First-principles data

When SrMgCu2Ga2 (P-3m1) is calculated with r2SCAN, the Sr 4d partial density of states at the Fermi level per eV per Sr atom is 0.49, the Cu 3d partial density of states at the Fermi level per eV per Cu atom is 0.082, the Ga 4s partial density of states at the Fermi level per eV per Ga atom is 0.036 and the Ga 4p partial density of states at the Fermi level per eV per Ga atom is 0.54.

We ran r2SCAN on LaYIr4 (F-43m) and found that its La 5d partial density of states at the Fermi level per eV per La atom is 0.40, its La 4f partial density of states at the Fermi level per eV per La atom is 0.028, its Y 4d partial density of states at the Fermi level per eV per Y atom is 0.16 and its Ir 5d partial density of states at the Fermi level per eV per Ir atom is 0.41.

We ran r2SCAN on V6FeIr (Amm2) and found that its V 3d partial density of states at the Fermi level per eV per V atom is 0.57, its Fe 3d partial density of states at the Fermi level per eV per Fe atom is 0.50 and its Ir 5d partial density of states at the Fermi level per eV per Ir atom is 0.18.

We ran r2SCAN+rVV10 on CuZnTe2 (I-42d) and found that its Cu 3d partial density of states at the Fermi level per eV per Cu atom is 0.56, its Zn 3d partial density of states at the Fermi level per eV per Zn atom is 0.024, its Te 5s partial density of states at the Fermi level per eV per Te atom is 0.010 and its Te 5p partial density of states at the Fermi level per eV per Te atom is 0.89.

We ran r2SCAN+rVV10 on CdP15 (P-1) and found that its Cd 4d partial density of states at the Fermi level per eV per Cd atom is 0.006 and its P 3p partial density of states at the Fermi level per eV per P atom is 0.22.

We ran r2SCAN on Y2Pt3GeSi4 (P-4m2) and found that its Y 4d partial density of states at the Fermi level per eV per Y atom is 0.40, its Pt 5d partial density of states at the Fermi level per eV per Pt atom is 0.14, its Ge 4s partial density of states at the Fermi level per eV per Ge atom is 0.061, its Ge 4p partial density of states at the Fermi level per eV per Ge atom is 0.12 and its Si 3p partial density of states at the Fermi level per eV per Si atom is 0.22.

We ran r2SCAN on La4CoSnBi (Cmcm) and found that its La 5d partial density of states at the Fermi level per eV per La atom is 0.56, its La 4f partial density of states at the Fermi level per eV per La atom is 0.078, its Co 3d partial density of states at the Fermi level per eV per Co atom is 0.24, its Sn 5s partial density of states at the Fermi level per eV per Sn atom is 0.006, its Sn 5p partial density of states at the Fermi level per eV per Sn atom is 0.13 and its Bi 6s partial density of states at the Fermi level per eV per Bi atom is 0.005.

We ran r2SCAN on Sc5PtCu4 (P4/mmm) and found that its Sc 3d partial density of states at the Fermi level per eV per Sc atom is 0.71, its Pt 5d partial density of states at the Fermi level per eV per Pt atom is 0.18 and its Cu 3d partial density of states at the Fermi level per eV per Cu atom is 0.10.

When BaPdAuGa2 (P4/nmm) is calculated with r2SCAN, the Ba 5d partial density of states at the Fermi level per eV per Ba atom is 0.63, the Pd 4d partial density of states at the Fermi level per eV per Pd atom is 0.21, the Au 5d partial density of states at the Fermi level per eV per Au atom is 0.10, the Ga 4s partial density of states at the Fermi level per eV per Ga atom is 0.052 and the Ga 4p partial density of states at the Fermi level per eV per Ga atom is 0.79.

We ran r2SCAN on YFe2B2C (I4/mmm) and found that its Y 4d partial density of states at the Fermi level per eV per Y atom is 0.23, its Fe 3d partial density of states at the Fermi level per eV per Fe atom is 0.71, its B 2p partial density of states at the Fermi level per eV per B atom is 0.18 and its C 2p partial density of states at the Fermi level per eV per C atom is 0.12.

When YMoSi (Pnma) is calculated with r2SCAN, the Y 4d partial density of states at the Fermi level per eV per Y atom is 0.56, the Mo 4d partial density of states at the Fermi level per eV per Mo atom is 0.79 and the Si 3p partial density of states at the Fermi level per eV per Si atom is 0.12.

We ran r2SCAN on SrSeF (Immm) and found that its Sr 4d partial density of states at the Fermi level per eV per Sr atom is 0.018, its Se 4p partial density of states at the Fermi level per eV per Se atom is 0.17 and its F 2p partial density of states at the Fermi level per eV per F atom is 0.001.

When Mg4PdPt2Au (R-3m) is calculated with r2SCAN, the Pd 4d partial density of states at the Fermi level per eV per Pd atom is 0.18, the Pt 5d partial density of states at the Fermi level per eV per Pt atom is 0.23 and the Au 5d partial density of states at the Fermi level per eV per Au atom is 0.071.

We ran r2SCAN on Sr2Pd3Ge (R-3m) and found that its Sr 4d partial density of states at the Fermi level per eV per Sr atom is 0.40, its Pd 4d partial density of states at the Fermi level per eV per Pd atom is 0.22, its Ge 4s partial density of states at the Fermi level per eV per Ge atom is 0.13 and its Ge 4p partial density of states at the Fermi level per eV per Ge atom is 0.32.

We ran r2SCAN on TbIr2B2 (Fddd) and found that its Tb 5d partial density of states at the Fermi level per eV per Tb atom is 0.84, its Ir 5d partial density of states at the Fermi level per eV per Ir atom is 0.29 and its B 2p partial density of states at the Fermi level per eV per B atom is 0.19.

We ran r2SCAN on Y3As2P (P-3m1) and found that its Y 4d partial density of states at the Fermi level per eV per Y atom is 0.080, its As 4s partial density of states at the Fermi level per eV per As atom is 0.00, its As 4p partial density of states at the Fermi level per eV per As atom is 0.076 and its P 3p partial density of states at the Fermi level per eV per P atom is 0.060.

When Tb2Au2In (P4/mbm) is calculated with r2SCAN, the Tb 5d partial density of states at the Fermi level per eV per Tb atom is 0.91, the Au 5d partial density of states at the Fermi level per eV per Au atom is 0.072, the In 5s partial density of states at the Fermi level per eV per In atom is 0.040 and the In 5p partial density of states at the Fermi level per eV per In atom is 0.50.

When LaMg2Zn2Ga2 (R-3m) is calculated with r2SCAN, the La 5d partial density of states at the Fermi level per eV per La atom is 0.70, the La 4f partial density of states at the Fermi level per eV per La atom is 0.061, the Zn 3d partial density of states at the Fermi level per eV per Zn atom is 0.007, the Ga 4s partial density of states at the Fermi level per eV per Ga atom is 0.006 and the Ga 4p partial density of states at the Fermi level per eV per Ga atom is 0.19.

When CaCu5-type lanthanum pentanickel is calculated with r2SCAN, the La 5d partial density of states at the Fermi level per eV per La atom is 0.24, the La 4f partial density of states at the Fermi level per eV per La atom is 0.044 and the Ni 3d partial density of states at the Fermi level per eV per Ni atom is 0.67.

When Y3In3TiSe8 (R-3m) is calculated with r2SCAN+rVV10, the Y 4d partial density of states at the Fermi level per eV per Y atom is 0.052, the In 5s partial density of states at the Fermi level per eV per In atom is 0.019, the In 5p partial density of states at the Fermi level per eV per In atom is 0.011, the Ti 3d partial density of states at the Fermi level per eV per Ti atom is 0.63 and the Se 4p partial density of states at the Fermi level per eV per Se atom is 0.019.

We ran r2SCAN on Ni4Sb3Se5 (R3) and found that its Ni 3d partial density of states at the Fermi level per eV per Ni atom is 0.62, its Sb 5s partial density of states at the Fermi level per eV per Sb atom is 0.081, its Sb 5p partial density of states at the Fermi level per eV per Sb atom is 0.27 and its Se 4p partial density of states at the Fermi level per eV per Se atom is 0.45.

We ran r2SCAN+rVV10 on Pd4InSb12 (Im-3) and found that its Pd 4d partial density of states at the Fermi level per eV per Pd atom is 0.38, its In 5s partial density of states at the Fermi level per eV per In atom is 0.040, its In 5p partial density of states at the Fermi level per eV per In atom is 0.54, its Sb 5s partial density of states at the Fermi level per eV per Sb atom is 0.11 and its Sb 5p partial density of states at the Fermi level per eV per Sb atom is 0.45.

When LaCo2Zn (R3m) is calculated with r2SCAN, the La 5d partial density of states at the Fermi level per eV per La atom is 0.94, the La 4f partial density of states at the Fermi level per eV per La atom is 0.081, the Co 3d partial density of states at the Fermi level per eV per Co atom is 0.31 and the Zn 3d partial density of states at the Fermi level per eV per Zn atom is 0.012.

We ran r2SCAN on La3Mg3In8 (Immm) and found that its La 5d partial density of states at the Fermi level per eV per La atom is 0.74, its La 4f partial density of states at the Fermi level per eV per La atom is 0.085, its In 5s partial density of states at the Fermi level per eV per In atom is 0.039 and its In 5p partial density of states at the Fermi level per eV per In atom is 0.22.